Computed values

Calculations on ScNiAs (space group F-43m) with r2SCAN yield a density of 6.082 g/cm³, a mean distance to the nearest neighbour of 2.511 Å, a lattice constant a of 5.799 Å and a mean distance from the Ni site to its 8 nearest neighbours of 2.511 Å.
With HSE06, we obtain for SrAgSi (space group I-4m2) a volume of 25.5 Å³/atom.